{"formula": "GST124 (GeSb₂Te₄)", "sg": "R3̄m, #166", "xc": "DFT-PBEsol", "density of states within about 0.4 eV of the Fermi level [states/eV per atom]": 0.470}
{"formula": "SnSiO4", "sg": "P-421m", "case": "(100) surface, 6.8 Å film", "xc": "MACE-MPA-0 (machine-learned potential)", "surface energy [J/m2]": 0.83}